Computed values

According to DFT (PBEsol), the (001) surface of IrO2 (P42/mnm) (9.5 Å film) has a mean distance to the nearest neighbour of 1.927 Å, a distance between the film's outermost nuclei of 7.946 Å and a shortest distance between two atoms of 1.891 Å.